Calculated properties

1. thermal ALD of TiSi2 on Si-terminated C49-TiSi2(021) (axes a < c < b) using Ti(CH3CH(CH3)O)4 and SiH3Cl dosed in that order, doses: 10 Pa for 2 s then 100 Pa for 10 s, with 5 s purges: a mean-field microkinetic model on optB88-vdW//rev-vdW-DF2 (worse than guessing on published processes) (remark: this model missed its lab check; growth from the precursor alone may be false; the model has no sink for the precursor's carbon, so any that stays limits growth; saturation is unsure, as dense layers rebuild the surface; no growth of TiSi2, with solid SiC favoured; that may be false, as this functional puts deposition too far uphill) net Si GPC at 400 °C 0.00 atoms/nm², net Ti GPC at 400 °C 0.00 atoms/nm²
2. thermal ALD of TaSi2 on Si-terminated TaSi2(10-12) from TaH3Cp2, then SiH4, then H2, doses: 10 Pa for 2 s then 100 Pa for 10 s then 100 Pa for 10 s, with 5 s purges: a mean-field microkinetic model on RPBE//rev-vdW-DF2 (worse than guessing on published processes) (remark: this model missed its lab check; the model has no sink for the precursor's carbon, so any that stays limits growth; saturation is unsure, as dense layers rebuild the surface; no growth of TaSi2; that may be false, as this functional puts deposition too far uphill) net Si GPC at 100 °C 0.00 atoms/nm², net Ta GPC at 100 °C 0.00 atoms/nm², net Si GPC at 200 °C 0.00 atoms/nm², net Ta GPC at 200 °C 0.00 atoms/nm², net Si GPC at 300 °C 0.00 atoms/nm², net Ta GPC at 300 °C 0.00 atoms/nm²